Simulation summary

With HISS, we obtain for O-site N in amorphous In-Ga mixed oxide ([In]:[Ga] = 1:5) (Fermi level at the conduction band minimum, against ½N2 and ½O2) (remark: a learned potential made the glass; not checked against measurements, and a related check on crystals missed; a single hole may be bound too weakly) a standard deviation over sites of the formation energy (charge 0) of 0.22 eV.